Simulation summary

When a (110) film of Rh4Pt5 (about 12 Å thick ({100} on the underlying cubic axes), with Ir for the outermost Pt) is calculated with GGA-PBEsol, the work function φ is 5.56 eV. We ran r²SCAN+D4 on the (101) surface of AuCuIn4 [P4/mmm] (3.7 Å film) (remark: doubtful) and found that its work function φ is 3.97 eV. We ran r²SCAN on ordered Sn₀.₅Ge₀.₅N [No. 46] and found that its CBM effective mass is 0.27 m_e. We ran PET-OMAD-S (machine-learned potential) on a neutral scandium antisite on the gold site (Sc_Au) in Au₄ScZn₃ [No. 123] (32-atom cell, chemical potentials of the pure elements) and found that its formation energy E_f is -0.16 eV. We ran r²SCAN on a neutral magnesium antisite on the yttrium site (Mg_Y) in LaMg₉Y₂ [No. 12] (36-atom supercell) and found that its D(E) averaged from about 0.4 eV below to about 0.4 eV above E_F is 0.723 states/eV per atom. When a neutral missing ruthenium atom (v_Ru) in Nb₃Ru [No. 223] (in the ruthenium-rich limit, using a cell of 32 atoms) is calculated with r²SCAN, the formation energy E_f is 4.51 eV. We ran SOGGA on a nickel substitutional on palladium (Ni_Pd) in Mg₅PdZn₂ [No. 69] (1/4 substitution) and found that its substitutional energy is 1.45 eV. When the (100) surface of Ag₈In [No. 139] (4.3 Å thick layer) is calculated with r²SCAN, the surface energy is 1.04 J m⁻².